alpha-Ga2O3, point defect Br(O), 1 out of 24; mBEEF (remark: doubtful: it includes the strain energy of another functional's geometry); energy of substitution 7.6 eV
Mg5Y3 in No. 65, point defect Ca(Mg) (site 3 of 3), 1 out of 20; SevenNet-l3i5 (machine-learned potential); energy of substitution 0.8 eV
Al7Cu2Sc3 in No. 12, point defect Ge(Al) (6-fold site), 1 out of 21; DFT-HSE06; energy of substitution 0.2 eV
Al5TaZn2 in No. 12, vanadium dopant on a Ta site, 1 out of 4; SevenNet-l3i5 (machine-learned potential); energy of substitution 0.4 eV
F6MgMo in No. 12, point defect O(F) (site 1 of 2), 1 out of 24; HSE06+D3(BJ) (remark: doubtful: it includes the strain energy of another functional's geometry); energy of substitution 0.7 eV
Ca5O6Zn in No. 12, point defect Bi(Zn), 1 out of 4; DFT (LDA) (remark: doubtful: it includes the strain energy of another functional's geometry); energy of substitution 3.1 eV
C2GeSi11 in No. 160, point defect N(C) (site 1 of 2), 1 out of 6; MACE-MPA-0 (machine-learned potential); energy of substitution -1.1 eV
Ca3Ni2Sb4Zn2 in No. 164, point defect Hg(Zn), 1 out of 6; DFT-HSE06; energy of substitution 0.6 eV
InNTi2 MAX phase, point defect Pd(Ti), 1 out of 16; DFT-HSE06 (remark: doubtful: it includes the strain energy of another functional's geometry); energy of substitution 1.8 eV
Nb5Te4 in I4/m, Ir substituting for Nb (7-fold site), 1 in 15; DFT-r2SCAN; energy of substitution 1.0 eV
Hg2STe in No. 115, point defect Sb(Te), 1 out of 8; DFT-HSE06 (remark: doubtful: it includes the strain energy of another functional's geometry); energy of substitution 1.4 eV
AgTi3 in No. 129, point defect Li(Ag), 1 out of 8; DFT-PBEsol; energy of substitution 0.0 eV
InLa3O6 in No. 36, point defect S(O) (site 4 of 4), 1 out of 24; SevenNet-0 (machine-learned potential); energy of substitution 2.5 eV
L12 ZrAl3 in Pm-3m, Lu substituting for Zr, 1 in 8; SevenNet-0 (machine-learned potential); energy of substitution 0.5 eV
Cu6Pd in No. 166, point defect Pt(Cu) (site 3 of 3), 1 out of 24; DFT (LDA) (remark: doubtful: it includes the strain energy of another functional's geometry); energy of substitution -0.5 eV
RbSe in No. 157, point defect Bi(Se) (site 2 of 2), 1 out of 18; PBEsol+D3(BJ) (remark: doubtful: it includes the strain energy of another functional's geometry); energy of substitution 2.1 eV
Mg2O4V in No. 227, point defect Cr(V), 1 out of 4; DFT-r2SCAN; energy of substitution 1.6 eV
Cu2Al3 in P-3m1, Zr substituting for Cu, 1 in 18; SevenNet-0 (machine-learned potential); energy of substitution 0.1 eV
Al3AsPSb in No. 156, point defect S(As) (site 1 of 2), 1 out of 8; DFT-HSE06 (remark: doubtful: it includes the strain energy of another functional's geometry); energy of substitution 0.6 eV
Zr6VSb2 in P31m, Pb substituting for Sb, 1 in 6; r²SCAN+rVV10; energy of substitution 1.3 eV
Fe4MnSc in No. 216, point defect Ru(Fe), 1 out of 16; r²SCAN+rVV10; energy of substitution -0.5 eV
MoSe3Te5W3 in No. 156, point defect Sb(W) (next to 6 Se), 1 out of 9; DFT-r2SCAN (remark: doubtful: it includes the strain energy of another functional's geometry); energy of substitution 2.8 eV
GaAlPSb in Pm, Zn substituting for Al (site 1 of 3), 1 in 12; MACE-MPA-0 (machine-learned potential); energy of substitution 0.4 eV
AlPt3 in No. 127, point defect Hf(Al), 1 out of 8; r²SCAN+SOC (remark: doubtful: it includes the strain energy of another functional's geometry); energy of substitution -1.5 eV